Simulation summary

According to HSE06+BSE, Ag2MgBaAs2O8 in P-3 has a refractive index n at 589 nm with electron-hole interaction of 1.970.
At the BLYP level, InNaAs in C2/m (+1% (001) biaxial strain, out-of-plane dimension fixed) shows a density of electronic states g(E) within roughly 0.2 eV on either side of the Fermi level of 0.083 states/eV per atom.
According to SCAN+rVV10, Co2BC3 in Fmmm has a density of electronic states g(E) within roughly 0.4 eV on either side of the Fermi level of 0.262 states/eV per atom.
At the r2SCAN meta-GGA level, Ir2MnGe in Fm-3m shows a volume per atom of 14.1 Å³/atom.
According to GGA-PBEsol, PbTl2Se2O8 in R-3m (remark: without LO-TO splitting) has a maximum zone-center phonon frequency (no LO-TO splitting) of 842 1/cm.
At the r2SCAN meta-GGA level, Al5NbTi6 in P2/m ([100]–[010] shear strain: +4.5%) shows a density of electronic states g(E) within roughly 0.4 eV on either side of the Fermi level of 0.776 states/eV per atom, a strain energy of 9.705 meV per atom and a shear stress σs of 4.214 GPa.
According to r2SCAN-L, lithium orthovanadate (Li3VO4) in I-42m (remark: doubtful) has a me* of 5.86 mₑ.
According to HSE06 hybrid DFT, Pt6TaGe in P4/mmm (remark: without LO-TO splitting) has a maximum zone-center phonon frequency (no LO-TO splitting) of 182 1/cm.
According to r2SCAN meta-GGA, FeScC2 in Amm2 (remark: doubtful) has a ΔEf of -0.32 eV per atom.
According to vdW-DF-cx, NbAlLu2O7 in Cm ((001) plane strained biaxially by +0.8%) (remark: doubtful) has a mh* (harmonic average over directions) of 3.528 mₑ.
At the rev-vdW-DF2 level, Ga2CuSiO6 in P-6m2 shows a density of electronic states g(E) within roughly 0.2 eV on either side of the Fermi level of 0.232 states/eV per atom.
According to HSEsol, BeZnTe2 in Pm (Pm order with 58% unlike pairs) has a calculated bandgap of 2.55 eV.
According to HSE06 hybrid DFT, Ga2Lu6N in Fm-3m has a density of electronic states g(E) within roughly 0.2 eV on either side of the Fermi level of 0.722 states/eV per atom, a Voigt–Reuss–Hill shear modulus of 43.95 GPa, an isotropic Young's modulus in the Voigt–Reuss–Hill (VRH) scheme of 108.9 GPa, a C11 of 118.8 GPa, a C12 of 45.14 GPa and a C44 of 49.46 GPa.
According to SevenNet-0 (machine-learned potential), SnLa4PTe2 in P2/m (remark: without LO-TO splitting) has a maximum zone-center phonon frequency (no LO-TO splitting) of 221 1/cm.
At the r2SCAN meta-GGA level, In5Sb3S in P6_3/mcm shows a calculated density of 6.673 g/cc, a nearest-neighbor distance averaged over all atoms of 2.973 Å, a cell parameter a of 8.663 Å, a unit-cell parameter c of 7.439 Å and an In-site bond distance averaged over the first neighbor shell of 3.204 Å.
At the GW (G0W0 from HSE06) level, LiIn5S4Se4 in P-42m shows a calculated bandgap of 2.51 eV.
At the r2SCAN meta-GGA level, HfCs2F4Br2 in C2/m ((001) plane strained biaxially by +3%) (remark: doubtful: two programs disagree under PBEsol) shows a cell parameter a of 14.85 Å, a minimum distance from F to its nearest neighbors of 1.974 Å and a longest F–neighbour distance in the first coordination sphere of 1.974 Å.
According to r2SCAN meta-GGA, InHf2N in R3m has a density of electronic states g(E) within roughly 0.2 eV on either side of the Fermi level of 0.353 states/eV per atom and a ⟨vF⟩ of 5.087 10⁵ m/s.
At the MACE-MPA-0 (machine-learned potential) level, Lu2CN2O2 in P63/mmc (on the lattice of In2CN2O2) shows a bulk modulus of 158 GPa.
According to HISS, C14H18Ag2Cl4N2 in C2/m has a calculated smallest direct gap of 1.639 eV.
At the PBEsol+DMFT level, AlNiCoNb in P4_2/mmc shows a largest long-lived d-shell local moment in the paramagnetic state of 0.513 μ_B, a largest instantaneous d-shell moment m_inst of 1.717 μ_B and a quasiparticle mass enhancement of 1.689.
At the SevenNet-0 (machine-learned potential) level, CdBaAsF in P4/nmm (in the BaCdSbF lattice) (remark: without LO-TO splitting) shows a maximum zone-center phonon frequency (no LO-TO splitting) of 211 1/cm.
At the GGA-PBE level, Fe11TiDyC in Imm2 shows a cell parameter a of 4.823 Å, a unit cell dimension b of 8.534 Å and a unit-cell parameter c of 8.474 Å.
According to GGA-PBEsol, AuAgBa4O6 in Cmcm (pressurized to 15 GPa) has a me* of 0.81 mₑ.